Computed values

Calculations on Pt₆CrNb (P4/mmm, #123) with WC yield a density of electronic states g(E) within roughly 0.4 eV on either side of the Fermi level of 0.796 states/eV per atom, a spin polarisation of the electronic states near the Fermi level of 52.23 % and a highest spin moment of any atom of 3.251 Bohr magnetons.
With DFT-r2SCAN, we obtain for Si substituting for Ga in Sc2ZnGa (P4/mmm) (1 in 8) a density of electronic states g(E) within roughly 0.4 eV on either side of the Fermi level of 0.564 states/eV per atom.
With HISS, we obtain for Ga₄AgIr₃Sr₂ (P-4m2, #115) a density of electronic states g(E) within roughly 0.4 eV on either side of the Fermi level of 0.361 states/eV per atom.
With DFT-PBEsol, we obtain for Re substituting for Mo (next to 2 Mo, 8 Pt and 2 W) in WMoPt2 (Pm) (1 in 8) a density of electronic states g(E) within roughly 0.4 eV on either side of the Fermi level of 0.755 states/eV per atom.
Calculations on a neutral magnesium vacancy defect (site 2 of 5) in MnMg₁₅ (P-6m2, #187) (48-atom simulation cell) with PBEsol+SOC yield a density of electronic states g(E) within roughly 0.4 eV on either side of the Fermi level of 0.459 states/eV per atom, a total spin moment per cell of 11.29 Bohr magnetons, a highest spin moment of any atom of 3.671 Bohr magnetons and a maximum absolute local orbital moment of 0.024 Bohr magnetons.
Calculations on Co₃Fe₅B₈ (Pm, #6) with DFT-PBEsol yield a density of electronic states g(E) within roughly 0.4 eV on either side of the Fermi level of 0.708 states/eV per atom, a spin polarisation of the electronic states near the Fermi level of -54.31 % and a highest spin moment of any atom of 1.198 Bohr magnetons.
With DFT-HSE06, we obtain for aluminum replacing tin in SnTi₃ (Pm-3m, #221) (substituted fraction x = 1/8) a density of electronic states g(E) within roughly 0.4 eV on either side of the Fermi level of 0.909 states/eV per atom.
With DFT (LDA), we obtain for the Pt₂SrAs₂ (010) surface (P2₁/c, #14) (thickness t = 8.9 Å) a density of electronic states g(E) within roughly 0.4 eV on either side of the Fermi level of 0.473 states/eV per atom.
With DFT-r2SCAN, we obtain for cobalt replacing nickel (site 2 of 2) in SnZnNi₆ (P-6m2, #187) (substituted fraction x = 1/18) a density of electronic states g(E) within roughly 0.4 eV on either side of the Fermi level of 0.824 states/eV per atom, a spin polarisation of the electronic states near the Fermi level of -43.81 % and a highest spin moment of any atom of 1.826 Bohr magnetons.
With SOGGA11, we obtain for a neutral Nb-on-V antisite in NbV2Ga2 (P4/mbm) (30-atom cell) a density of electronic states g(E) within roughly 0.4 eV on either side of the Fermi level of 0.603 states/eV per atom.
Calculations on CuSc₂Ge₂ (C2/m, #12) with DFT-PBEsol yield a density of electronic states g(E) within roughly 0.4 eV on either side of the Fermi level of 0.569 states/eV per atom.
Calculations on La3Pd2Pt2Ga4 (Immm) with mBEEF yield a density of electronic states g(E) within roughly 0.4 eV on either side of the Fermi level of 0.652 states/eV per atom.